At the rev-vdW-DF2 level, subsurface interstitial O in stepped Ir(211) (most favorable subsurface site in the 2.15–4.3 Å depth range for the most weakly adsorbed atom at a coverage of 15.1 O atoms per nm² (11 per supercell), the rest left on the surface) shows a largest displacement of a host atom (in the cell, from all its O atoms together) of 0.74 Å and a strain energy of the host lattice (in the cell, from all its O atoms together) of 5.04 eV.
According to HSE06 (relaxed in HSE06), an interstitial N2 molecule in amorphous In-Zn oxide (In:Zn = 1:5) (at a site beside a void where it rests at charge 0 as an N2 molecule, with N bonded to no metal, and N bonded to Zn at 2.23 Å, Fermi level at the conduction band minimum, against N2 gas) (remark: a learned potential made the glass; not checked against measurements; without dispersion; one site in one model; includes a lasting rearrangement of the glass) has a formation energy (charge 0) of 1.19 eV.
At the LAK on r2SCAN geometries level, an In atom (bonded to 6 O at 2.04 to 2.41 Å) in In₂O₃ (amorphous) (defect-free, melt-quenched sample 5) (remark: such values missed their lab check, which had only other elements; a learned potential made the glass) shows a quadrupole coupling C_Q of ¹¹⁵In of -261 MHz.
According to binary-encounter-Bethe (BEB) theory on G0W0 levels//ωB97X-D3(BJ), gaseous cyclohexene (remark: not checked against measurements) has a total electron-impact ionization cross section at 70 eV of 16.3 Å², a total electron-impact ionization cross section at 100 eV of 15.7 Å², a total electron-impact ionization cross section at 200 eV of 12.3 Å², a total electron-impact ionization cross section at 500 eV of 7.16 Å² and a total electron-impact ionization cross section at 1000 eV of 4.32 Å².
According to DD-PBE0 on HSE06 geometries, N on P's site next to a vacancy of P in zinc-blende GaP (F-43m) (charge 0, spin 1/2, about C1 symmetry, nucleus: P with 4 Ga at 2.35 to 2.38 Å, 6.16 Å from the atom with the most spin) (remark: this charge is never the stable one; the isotropic part lacks core polarization) has an isotropic ³¹P hyperfine coupling a of 61.9 MHz and an axial ³¹P hyperfine coupling b (A∥ = a + 2b) of 7.18 MHz.
According to PBEsol ΔSCF on r2SCAN+rVV10 geometries, a surface Ga atom (bonded to 3 N, and to O of the adsorbate; level with the adsorbate-free surface's top heavy atom) beside intact adsorbed W(CO)6 on clean (10-10)-oriented GaN surface (at a coverage of 1.01/nm²) (remark: its lab check passed, but had no case like this; at best metastable, as a reacted form is lower) has a core-level Ga 2p3/2 binding-energy shift (relative to the substrate's own line) of 0.40 eV.
According to r2SCAN meta-GGA, an In atom (bonded to 6 O; 3.92 Å from the defect) at an O vacancy (charge +2; the missing O was bonded to 2 In and 1 Ga; nearest metals Ga at 2.3 Å, In at 2.5 Å, In at 2.5 Å, Ga at 2.6 Å and In at 2.9 Å) in amorphous In-Ga oxide (In:Ga = 3:1) (remark: such values missed their lab check, which had only other elements; a learned potential made the glass) has a quadrupole coupling C_Q of ¹¹⁵In of -175 MHz and a field-gradient asymmetry η of 0.59.
According to optB86b-vdW on r2SCAN geometries, Ni impurity in zirconium carbide (ZrC) (Fm-3m) (chemical potentials bounded by the elemental phases or spontaneous vacancy formation, competing compounds not considered) (remark: not checked against measurements) has an equilibrium activation energy of diffusion as an interstitial, from its most stable site (Zr-rich) of 3.62 eV and an equilibrium activation energy of diffusion as an interstitial, from its most stable site (C-rich) of 2.43 eV.
According to G0W0@r2SCAN + r2SCAN+rVV10 relaxation energies, the point defect P_{Al} in ordered AlSb₀.₅As₀.₅ (P-4m2) (ordered alloy) (remark: spin-orbit coupling matters here, and is left out; not converged with the cell's size; not checked against measurements) has a transition level above valence band (+2/+1) of 0.43 eV and a transition level above valence band (+1/0) of 0.82 eV.
According to r2SCAN+rVV10//rev-vdW-DF2, the reaction Ru(acac)2(CO)2* → Ru(acac)2(CO)* + CO* on Ru/Si-terminated CsCl-type RuSi(110) (acac: acetylacetonate) (remark: the same calculation in rev-vdW-DF2 missed its lab check) has an activation barrier from the adsorbed reactant of 0.31 eV.
At the LC-ωPBE-D3(BJ)/SMD//B3LYP-D4 with no outer waters level, the aqueous conversion of [MoO(C3H2O4)(OH)(H2O)2] (distorted octahedral, doublet, ligand bound by 2 carboxyl O) to [MoO(C3H2O4)(OH)(H2O)] (trigonal bipyramidal, doublet, ligand bound by 2 carboxyl O) (balanced by liquid water; ligand, in any protonation state: malonate) (remark: not checked against measurements) shows a standard Gibbs energy change at 25 °C of 4.5 kJ/mol.
At the r2SCAN+rVV10 level, the band of the antisymmetric Si-C stretch of CH3 bonded to Si (mixed with the Al-O stretch of OH bonded to two Al; rock of CH3 bonded to Si; 2 modes per cell) at the reacting site before the step O-SiMe3* + ZnEt2 → O-ZnEt* + SiMe3Et (earlier: SiMe3(NMe2) binds at O-H and loses NMe2 as HNMe2) on (0001)-oriented α-Al₂O₃ with a hydroxylated surface (15.3 bridging OH sites/nm²) (1.4 nm² surface cell) (remark: such values missed their lab check in r2SCAN+rVV10) shows a harmonic wavenumber of the band's lowest mode of 660 cm-1 and a harmonic wavenumber of the band's highest mode of 667 cm-1.
According to RPBE on r2SCAN geometries, vacancy-mediated Ru diffusion in niobium trialuminide (NbAl₃) (I4/mmm) (starting from Ru_Al + V_Al, lowest-energy pair with Ru moved to the Nb site) (remark: not checked against measurements; a lower resting form in this method isn't counted; the host rearranges differently round the pair and the lone vacancy) has a solute-vacancy binding energy (positive if they attract) of -0.16 eV.
At the rev-vdW-DF2 with spin-orbit coupling level, a 6-layer stack of MoS2 in AbA BcB AbA CaC BcB CaC stacking (sites lettered from the bottom, anions in capitals) (remark: not checked against measurements) shows a mean electrostatic potential at layer 2's atoms minus layer 1's (from the bottom) of -51.3 mV, a mean electrostatic potential at layer 3's atoms minus layer 2's (from the bottom) of 61.6 mV, a mean electrostatic potential at layer 4's atoms minus layer 3's (from the bottom) of 63.3 mV, a mean electrostatic potential at layer 5's atoms minus layer 4's (from the bottom) of 62.0 mV and a mean electrostatic potential at layer 6's atoms minus layer 5's (from the bottom) of -70.4 mV.
At the r2SCAN+rVV10 on rev-vdW-DF2 geometries level, an ordered monolayer of the alkyne C10H18 (R-C≡CH → RCC* + ½ H2, R = octyl) on pristine Ta(110) (coverage 3.72 molecules nm⁻², 2 per surface cell) (remark: not checked against measurements) shows a reaction energy per molecule (from the uncoated surface and the gas, negative if favourable) of -5.03 eV and a work function of the uncoated surface of 5.01 eV.
At the HSE06 ΔSCF on r2SCAN+rVV10 geometries level, an N atom (bonded to 2 C and Hf, and to Hf of the surface; one of 2 alike) of intact adsorbed Hf(NMe2)4 on bare monoclinic HfO2(001) (coverage 0.95 per nm²) (remark: its lab check passed, but had no case like this; the surface is metastable, as it has a lower form; partly dissociated, with a bond stretched by over 18%; includes a rearrangement of the slab) shows a core-level N 1s binding energy (from the vacuum level of the adsorbate-free surface, calibrated to one measured line) of 403.24 eV.
According to G0W0@r2SCAN + r2SCAN relaxation energies, the point defect Bi_{Ca} in alpha-calcium fluoride (remark: spin-orbit coupling matters here, and is left out; the host's gap may be too narrow; not converged with the cell's size; not checked against measurements) has a transition level above valence band (+1/-1) of 8.53 eV and a transition level above valence band (-1/-2) of 9.08 eV.
According to DFT (PBEsol), the band of the rock of CH3 bonded to Al (mixed with the rock of CH3 bonded to Al and Mo; the higher in wavenumber of 2 such; one mode per cell) at the reacting site after the step AlMe3 → AlMe2* + Me* on bare Mo(110) surface (1.1 nm² surface cell) (remark: such values missed their lab check in r2SCAN+rVV10; the product may have lower forms) has a harmonic wavenumber of 668 cm-1.
According to r2SCAN+rVV10, a Sb atom (in C8H24GeO2SbSi2; bonded to Ge and 2 Si) of the adsorbed product of the step O-Ge(OMe)3* + Sb(SiMe3)3 → O-Ge(OMe)2(Sb(SiMe3)2)* + SiMe3(OMe) (earlier: Ge(OMe)4 binds at O-H and loses OMe as MeOH) on (101) face of alpha-cristobalite SiO₂ carrying 4.9 hydroxyls per square nanometre as single silanols (at a coverage of 0.61/nm²) (remark: the product may have lower forms) has a bond length Sb-Ge of 2.59 Å, a shortest bond length Sb-Si of 2.60 Å, a longest bond length Sb-Si of 2.61 Å and a height above the adsorbate-free surface's top heavy atom of 3.7 Å.
According to r2SCAN molecular dynamics, the recoil ejection of TiO4 from the surface of pristine TiN(100) after an uptake of 8.4 O atoms nm⁻² (29.64 eV recoil along the outward surface normal applied to TiO₄ as a unit, bridging ligands included, 1 Ti-N and 4 O-Ti surface bonds, Ti 0.25 Å beneath the topmost atom, 0.71 nm² supercell, T = 0 K, single MD trajectory) has a rise of the TiO4 (at 7.59 fs) of 0.520 Å, a rise of the TiO4 (at 16.56 fs) of 1.04 Å, a rise of the TiO4 (at 26.88 fs) of 1.54 Å, a rise of the TiO4 (at 39.61 fs) of 2.02 Å, a rise of the TiO4 (at 58.99 fs) of 2.55 Å and a rise of the TiO4 (at 81.07 fs) of 3.01 Å.
At the PBE0-D3(BJ)//ωB97X-D3(BJ) level, an intermediate in the gas-phase ligand-exchange reaction In(C₂H₅)₂F + Zn(C₂H₅)₂ → In(C₂H₅)₃ + Zn(C₂H₅)F (spin singlet, original and newly formed bonds coexisting) (remark: not checked against measurements) shows an enthalpy at 298 K relative to the separated reactants of -73.3 kJ/mol.
At the HSE06 ΔSCF on r2SCAN geometries level, an O atom (neighbours Ga at 1.90 Å (which has 5 O), Zn at 1.95 Å (4 O), In at 2.13 Å (5 O), Zn at 2.48 Å (4 O); 2.6 Å from the defect) at an O vacancy holding two H (charge 0; as two H on metals; the missing O was bonded to 3 In and 1 Zn; nearest metals Zn at 2.3 Å, In at 2.3 Å, In at 2.4 Å, In at 2.5 Å and In at 3.0 Å) in amorphous phase of In-Ga-Zn-O with 1:3:6 cation stoichiometry (remark: not checked against measurements; a learned potential made the glass) shows a core-level O 1s binding-energy shift (relative to its element's mean in the defect-free film) of -0.37 eV.
According to ωB97X-D3(BJ), gaseous CrO2(OH)(OiPr) (name: hydroxo(isopropoxo)dioxochromium) has a shortest Cr-O distance (center to ligand) of 1.544 Å, a longest Cr-O distance (center to ligand) of 1.755 Å, a smallest O-Cr-O angle of 108 degrees and a largest O-Cr-O angle of 112 degrees.
At the PBEsol on HSE06 geometries level, the La_{Zr}–W_{Hf} center in ordered Hf₀.₅Zr₀.₅O₂ (Pc) (polar orthorhombic phase, Hf and Zr in alternate (001) planes, charge -3, spin 1, about C1 symmetry, nucleus: O with 1 Hf at 2.02 Å, 1 W at 2.10 Å and 1 La at 2.40 Å, 2.1 Å from the atom with the most spin) shows an isotropic ¹⁷O hyperfine coupling a of -0.17 MHz, an axial ¹⁷O hyperfine coupling b (A∥ = a + 2b) of 2.37 MHz and a net spin on the atom (in its Voronoi cell) of 0.092 electrons.